crystal  symmetry  system  functional  net magnetic moment μ [μB per atom]
Co₂FeNi  #119  -1.6% equibiaxial strain in (001)  DFT (PBEsol)  1.57